Simulation summary

Calculations on tetragonal AgPdSc<sub>2</sub> in P4/mmm with DFT-PBEsol yield a D(E) averaged from about 0.4 eV below to about 0.4 eV above E<sub>F</sub> of 0.841 states/eV per atom.
Calculations on rhombohedral HgCd<sub>2</sub>O<sub>3</sub> in R-3m with DFT-r2SCAN yield a lattice parameter a of 3.420 Å, a c-axis length of 26.83 Å, a ρ<sub>calc</sub> of 8.680 g/cm³, a mean NN distance of 2.149 Å and a minimum distance between any two atoms of 1.976 Å.
Calculations on Sb substituting for Te (site 3 of 6) in Cd4Zn3SeTe6 in R3m (1 in 18) with r²SCAN+rVV10 (remark: doubtful: it includes the strain energy of another functional's geometry) yield a ΔE<sub>sub</sub> of 1.67 eV.
Calculations on the (100) monoclinic LiSbS surface in P2<sub>1</sub>/m (8.8 Å film) with DFT-PBEsol yield an electron affinity χ of 4.02 eV.
Calculations on the Bi<sub>Te</sub> defect (next to 2 Pb and 4 Sn) in triclinic SnPbSTe in P1 (1 in 8) with DFT (LDA) yield a calculated highest occupied to lowest unoccupied eigenvalue gap of 0.000 eV.
Calculations on the Co<sub>V</sub> defect in bcc V (1 in 32) with r²SCAN+rVV10 yield a D(E) averaged from about 0.4 eV below to about 0.4 eV above E<sub>F</sub> of 1.462 states/eV per atom.
Calculations on Y2Ni6B in Fm-3m with DFT-r2SCAN yield a formation enthalpy of -0.36 eV/atom.
With DFT-HSE06, we obtain for monoclinic ZrLa<sub>2</sub>CaO<sub>6</sub> in P2<sub>1</sub>/c a lattice parameter a of 5.779 Å, a cell parameter along the b axis of 6.002 Å, a c-axis length of 10.16 Å, a ρ<sub>calc</sub> of 5.772 g/cm³, a mean NN distance of 2.171 Å and a cell angle beta (conventional cell) of 124.5 °.